{"formula": "orthorhombic Au2BiSr2", "sg": "Immm", "xc": "DFT (r2SCAN)", "remark": "doubtful", "energy relative to the Cmmm structure [meV/atom]": 58.55}